Within optB88-vdW//r2SCAN+rVV10, the reaction O-H* + Ru(EtCp)2 → O-Ru(EtCp)* + EtCpH (Ru(EtCp)2 = bis(ethylcyclopentadienyl)ruthenium) at a full inhibitor layer of acetic acid (bound by AcOH + OH* → C2H3O2* + H2O; 3.4 per nm²) on amorphous SiO2 with 4.1×10¹⁴ OH/cm² (1.45 nm² cell) (remark: not checked against measurements; one patch of a glass that a learned potential made; the slab has a lower form) is found to have a transition-state energy relative to the separated reactants of 1.68 eV, a reaction barrier from the adsorbed state of 2.82 eV, an energy of the adsorbed products relative to the separated reactants of 1.05 eV and a reaction energy including product desorption, relative to the separated reactants of 1.66 eV.